Calculated properties

Ca-doped antipolar orthorhombic Pbca ZrO2 with 3.12% Ca on the cation sites and 1.56% charge-compensating O vacancies on the O sites, epitaxially strained to the (001) plane of the polar phase at +3% biaxial strain, in its own lowest-energy orientation, single Zr31CaO63 SQS by HSE06 on r²SCAN+rVV10 geometries (remark: not checked against measurements) -> shift of the highest occupied level from its position in the polar Pca2_1 film, using anion alignment -0.07 eV, conduction band edge relative to that of the polar Pca21 film, with levels aligned at the anions 0.20 eV
Si(100)-(2×1), with one H on each dimer atom, band of the antisymmetric C-H stretch of CH3 bonded to C (2 modes per cell) at the reacting site after the step Si-H* + Si(nPr)(OMe)3 → Si-Si(nPr)(OMe)2* + MeOH, 1.2 nm² cell by r²SCAN+rVV10 (remark: the product may have lower forms) -> intensity-weighted mean harmonic frequency 3086 cm-1, anharmonicity-corrected wavenumber (Morse model) 2956 cm-1, vibrational wavenumber in the harmonic approximation with hydrogen exchanged for deuterium 2285 cm-1
a-Si3N4 slab terminated by NH2 (4.3 nm⁻²) and NH (4.3 nm⁻²), hexanethiol adsorbed, 1.16 nm² surface unit cell by ωB97M-V//r²SCAN+rVV10 (remark: not checked against measurements; one patch of a glass that a learned potential made; the slab has a lower form) -> molecular adsorption energy (negative if bound) -0.90 eV
CoSi in P213, In on Si's site by DFT (r2SCAN) -> relaxation volume in a 216-site supercell 10.3 Å^3, distance from the point-defect atom to the closest cobalt atom 2.45 Å, net atomic charge of the In defect atom from Bader analysis 0.53 e